Sr2MgGe2O7 [No. 113] by r2SCAN → E_f -2.6 eV per atom
RuBC [P63mc] by PBE → E_f 0.2 eV per atom